Q: What does r2SCAN meta-GGA give for cubic InK2BO4 (F-43m, cubic)?
A: The crystal density is 3.503 g/cm³, the ⟨d_NN⟩ is 1.996 angstrom, the lattice parameter a is 7.978 angstrom and the average of the 4 shortest interatomic distances from the In site is 1.984 angstrom.

Q: What does PBE0@PBE give for monoclinic PtZrS4 (C2/m, monoclinic) (+1.6% [001] uniaxial strain)?
A: The calculated minimum direct band gap is 2.225 eV.